compound, symmetry, theory, result
Rb2NpSnSe4, P2/m, r²SCAN+rVV10, "hole effective mass at 7° from the a axis 0.38 m_e; m*h,b 1.4 m_e; hole mass 7° off the ab-plane normal 3.3 m_e"
P3TeO9, Cc, r2SCAN, "m*h,b 19 m_e; hole effective mass at 13° from [101] 24 m_e; hole effective mass at 8° from [10−1] 49 m_e"
Cs2HPO3, Pnma, r2SCAN, "m*h,b 6.6 m_e; hole mass parallel to the c-axis 11 m_e"
KMnTiCl6, C2/c, r²SCAN+U+rVV10, hole effective mass at 3° from the a axis 2.7 m_e; hole mass 3° off the ab-plane normal 20 m_e
CuFe2Ti3(PO4)6, P1, r²SCAN+U, hole effective mass at 12° from the normal to the bc plane 32 m_e
Rb2MnBrCl5, I4mm, r²SCAN+U+rVV10, m* of holes parallel to the (001) plane 2.1 m_e; hole mass parallel to the c-axis 0.98 m_e
CrH2F2, C2/m, r²SCAN+U+rVV10, hole effective mass at 9° from the a axis 15 m_e
Mg2ScCr3Se8, R-3m, r2SCAN, m* of holes parallel to the (001) plane 2.3 m_e; hole mass parallel to the c-axis 0.71 m_e
Na2Ir(OH)6, P-1, r²SCAN+rVV10, hole effective mass at 17° from [10−1] 4.1 m_e; effective hole mass along a direction 17 degrees from the crystallographic b axis 6.6 m_e
Ag2CrV2S6, C2/m, r2SCAN, "hole effective mass at 15° from the normal to the bc plane 1.0 m_e; hole effective mass at 15° from the c axis 3.2 m_e; m*h,b 11 m_e"
BiAuO3, Pbcm, r2SCAN, "m*h,b 0.56 m_e; hole mass parallel to the c-axis 1.0 m_e; effective mass of holes in the a direction 2.5 m_e"
Ag2Cr3TaS8, P2/m, r2SCAN, "hole effective mass at 17° from the normal to the bc plane 0.34 m_e; hole effective mass at 17° from the c axis 1.1 m_e; m*h,b 2.9 m_e"